Simulation summary

Within MACE-MPA-0 (machine-learned potential), KNaTaNbO6 (Pmmm, no. 47) (biaxially strained by -0.8% in the (100) plane) is found to have a mean atomic volume of 12.8 Å³ per atom. Within DFT (LDA), Al2AsSb (P4/mmm, no. 123) (under 4 GPa) is found to have a density of states within about 0.2 eV of the Fermi energy of 0.502 states/eV per atom. Within MACE-MPA-0 (machine-learned potential), LiCaBi (F-43m) is found to have a G_Hill of 13.64 GPa, a polycrystalline Young's modulus (Hill) of 35.54 GPa, a stiffness matrix element C11 of 48.64 GPa, a stiffness matrix element C12 of 20.69 GPa, a stiffness matrix element C44 of 13.43 GPa and a VRH Poisson's ratio of 0.303. Within DFT-PBE, CSi3 (P-4m2, no. 115) is found to have a Fermi-level density of states of 0.113 states/eV per atom. MgHgF4 (Cmmm, no. 65) (biaxially strained by +1.6% in the (100) plane) was studied in DFT-PBE, where its static relative permittivity equals 8.4. Y2SSe2 (P-6m2, no. 187) (biaxially strained by +1% in the (0001) plane) was studied in HSE06@PBE, where its calculated minimum direct band gap equals 2.601 eV. CdZnS2 (P3m1, no. 156) (at the lattice parameters of CdZnSe2) was studied in PBE+D3, where its calculated band gap equals 1.02 eV. YInO3 (R32) was studied in DFT-r2SCAN, where its G_Hill equals 63.68 GPa, its polycrystalline Young's modulus (Hill) equals 168.8 GPa, its stiffness matrix element C11 equals 272.0 GPa, its stiffness matrix element C12 equals 140.4 GPa and its stiffness matrix element C13 equals 112.5 GPa.